## Zr4CN3 (110) surface (space group P4/mmm), 9.2 Å thick
HSEsol results
work function: 2.31 eV

## ZnPtSr (10-10) surface (space group P-62m), 6.3 Å thick
DFT (PBEsol) results
work function: 2.57 eV

## Al7Ga5 (100) surface (space group C2/m), 19.7 Å thick
OFR2 results
work function: 4.17 eV

## InAg4Au (100) surface (space group Cmmm), 6.1 Å thick
DFT (r2SCAN) results
work function: 4.33 eV

## ZnCo6Ti5 (001) surface (space group Immm), 12.4 Å thick
DFT (PBEsol) results
work function: 4.49 eV

## InZnBa2 (110) surface (space group Fm-3m), 5.8 Å thick
DFT (PBEsol) results
work function: 2.50 eV

## V4AuAsN2 (space group P-6m2), (11-20) surface, 7.5 Å film
optPBE-vdW results
work function: 4.59 eV

## Ru2ZrSi2 (100) surface (space group I4/mmm), 6.1 Å thick
DFT (PBEsol) results
work function: 4.67 eV

## Fe4Ir, (110) film, about 9 Å thick ({310} on the underlying cubic axes), with Ru for the outermost Fe
hybrid DFT (HSE06) results
remark: doubtful
work function: 4.24 eV

## In4AgZr5 (101) surface (space group P4/mmm), 9.2 Å thick
hybrid DFT (HSE06) results
work function: 3.66 eV

## Mo2Y2Ge2C, slab cut parallel to the (100) plane, thickness ≈ 9 Å, indices referred to the ordered cell, Nb substituted for the outermost Mo
hybrid DFT (HSE06) results
work function: 3.41 eV

## Ti2V2O7 (010) surface (space group P-1), 5.0 Å thick
DFT (PBEsol) results
work function: 4.89 eV

## Ru4VSc3 (110) surface (space group P4/mmm), 10.9 Å thick
r2SCAN+SOC results
work function: 4.05 eV

## Ti3MoCu2 (space group P4/mmm), (110) surface, 8.9 Å film
r2SCAN+SOC results
work function: 4.41 eV

## Zn3Sr (100) surface (space group Pmmn), 10.7 Å thick
DFT (PBEsol) results
work function: 3.54 eV

## InBaSb (001) surface (space group Pnma), 9.9 Å thick
r2SCAN+D3(BJ)-ATM results
remark: doubtful
work function: 3.55 eV